DFT results

gas-phase dissociation La(SiMe3)Cl2⁺ → LaCl2⁺ + SiMe3 / ωB97M-V//ωB97X-D3(BJ) (remark: not checked against measurements) / ΔE_diss(0 K): 1.38 eV
Si(100)-(2×1), with one Cl on each dimer atom, after 3.4 exchanges per nm² of Cl for F, one impact of a neutral 25 eV Ar atom, incident along the normal, on a line that passes 1.55 Å from F 1.5 Å above the top and 1.89 Å from Si at the top, slab at 0 K, depths below the host's highest atom, negative above it / r²SCAN molecular dynamics (remark: one trajectory, not a mean) / Ek(projectile) at t = 482.5 fs: 1.17 eV
gaseous TeMe(NEt2), name: (diethylamido)(methyl)tellurium / r²SCAN-D4//ωB97X-D3(BJ) (remark: not checked against measurements) / IE_v: 7.55 eV / adiabatic electron affinity for forming the anion as weakly bound fragments: 0.69 eV / negative-ion vertical detachment energy (ion made up of loosely held fragments): 2.12 eV
interstitial H in amorphous In-Hf-Zn oxide (In:Hf:Zn = 3:1:2), mean over sites / HSE06 (relaxed in HSE06) (remark: a learned potential made the glass; not checked against measurements; leaves out levels buried in the valence band, so may be too shallow; some of its traps are shallow in r2SCAN, and may ionise in a larger cell) / filled Kohn-Sham defect level relative to the conduction band minimum, charge -1, as a hydroxyl beside two trapped electrons: -1.19 eV
amorphous In-Zn oxide (In:Zn = 1:2), O atom (bonded to 2 In and 2 Zn; to 3 In and 2 Zn without the defect; 3.51 Å from the defect) at an O vacancy (charge +2; the missing O was bonded to 2 In and 2 Zn; nearest metals In at 2.4 Å, In at 2.4 Å, Zn at 2.5 Å, Zn at 2.5 Å and Zn at 2.8 Å) / r2SCAN (remark: such values missed their lab check; a learned potential made the glass; includes a lasting rearrangement of the glass) / oxygen-17 quadrupolar coupling C_Q: 2.85 MHz / electric-field-gradient (EFG) asymmetry η: 0.04
corundum (Al2O3), fluorine-on-oxygen substitution neighboring a lanthanum-on-aluminum substitution, charge 0, spin 1/2, about C1 symmetry, nucleus: La with 9 O at 2.15 to 3.05 Å and 1 F at 2.22 Å, part of the defect, 3.09 Å from the atom with the most spin / r²SCAN on HSE06 geometries (remark: this charge is never the stable one; the isotropic part lacks core polarization) / A_iso(¹³⁹La): 395 MHz / lanthanum-139 axial hyperfine parameter b (with A∥ = a + 2b): 36.3 MHz
Pt diffusion in bulk hcp Ru / RPBE (remark: the same calculation in r2SCAN missed its lab check) / diffusion barrier of the Pt_RuV_Ru pair: 2.24 eV
H-covered Ge(111) with one adatom bound to each topmost Ge, etch step (*Ge)3GeCl + Cl2(g) → (*Ge)2GeCl2 + *GeCl (Cl2 breaking the Ge-Ge back bond), 1.25 nm² cell / HSE06-D3(BJ)//r²SCAN+rVV10 (remark: not checked against measurements) / reactant adsorption energy (negative if bound): -0.28 eV
a-InGaO (In:Ga = 3:1), In atom (bonded to 6 O; 2.76 Å from the defect) at an O vacancy (charge +2; the missing O was bonded to 4 In; nearest metals In at 2.5 Å, In at 2.6 Å, In at 2.7 Å, In at 2.8 Å and Ga at 2.9 Å) / LAK on r²SCAN geometries (remark: such values missed their lab check, which had only other elements; a learned potential made the glass; the sign means little, as η is near 1) / ¹¹⁵In quadrupolar coupling constant C_Q: 267 MHz
a-InGaO (In:Ga = 1:2), Ga atom (bonded to 4 O; 3.44 Å from the defect) at an O vacancy holding one H (charge -1; as H on metal; the missing O was bonded to 2 In and 1 Ga; nearest metals In at 1.6 Å, Ga at 1.8 Å, In at 2.5 Å, Ga at 3.1 Å and Ga at 3.3 Å) / r2SCAN (remark: not checked against measurements; a learned potential made the glass; metals trap two of the electrons, and in HSE06 such forms are almost never as stable as charge +1; without the cell's charged background, about 0.2 eV higher per unit of positive charge; with the core hole its sign may differ) / initial-state Ga 1s core-level binding energy shift relative to the Ga average in the defect-free film: -0.59 eV / initial-state Ga 1s core-level binding energy shift relative to the same atom in the defect-free structure: -0.14 eV
cubic Sc2O3 (space group Ia-3), Ru on Sc's site, on the 8a site with 6 O neighbours at a mean 2.12 Å / HSE06 / max. stable charge state q: 2 e
hydroxylated monoclinic HfO2(001), with 7.6 bridging OH per nm², reaction O-H* + SiH2(NEt2)2 → O-SiH2(NEt2)* + HNEt2 (first ligand exchange), 1.06 nm² cell / HSE06-D3(BJ)//r²SCAN+rVV10 / calculated thin-slab Eg including surface states prior to reaction: 5.94 eV / E_HOMO − E_vac of the slab before the reaction step: -7.85 eV / slab LUMO energy relative to vacuum before the reaction step: -1.92 eV / calculated electronic gap of the thin slab model with its surface states following the reaction and release of any volatile product: 4.99 eV / vacuum-aligned highest occupied eigenvalue of the slab in the final state without any gas-phase product: -6.84 eV / slab LUMO energy relative to vacuum after the reaction step (any gaseous product removed): -1.85 eV